Formula; Symmetry; System; Functional; Remark; Result
TaNb2VC2; P3m1, No. 156; -; DFT (r2SCAN); -; ΔH_f -0.60 eV/atom
ZrTi2Fe3 (110); P4/mmm, No. 123; thickness t = 8.4 Å; DFT (r2SCAN); doubtful; "average DOS within approximately ±0.2 eV of the Fermi level 0.765 states/eV per atom; spin polarisation of the electronic states near the Fermi level -31.45 %; highest spin magnetic moment among all atomic sites 2.489 μ_B"
GdMn4Cu3O12; Im-3, No. 204; -; DFT (PBEsol); -; "average DOS within approximately ±0.4 eV of the Fermi level 0.320 states/eV per atom; spin polarisation of the electronic states near the Fermi level 22.89 %; highest spin magnetic moment among all atomic sites 6.906 μ_B"
Pt2Ni3 (101); I4/mmm, No. 139; thickness t = 7.9 Å; hybrid DFT (HSE06); -; net magnetization 0.79 μ_B/atom
Cd4Hg3Te7; C2, No. 5; substitutional Se on the Te site (Se(Te)) (site 5 of 7), 1 out of 14; PET-OMat-S+D3(BJ) (machine-learned potential); -; substitution energy -0.34 eV
Sc4Co3Zn; P4/mmm, No. 123; substitutional Ag on the Zn site (Ag(Zn)), 1 out of 4; r2SCAN+rVV10; doubtful: it includes the strain energy of another functional's geometry; substitution energy 0.19 eV
LiBa5Nb4O15; R-3m, No. 166; neutral Nb monovacancy (V(Nb)) (6-fold site), supercell of 25 atoms; r2SCAN+rVV10; -; average DOS within approximately ±0.4 eV of the Fermi level 0.940 states/eV per atom
Zn4SSe3; P3m1; (11-20) surface, 5.9 Å film; HISS; -; E_vac − E_CBM 3.12 eV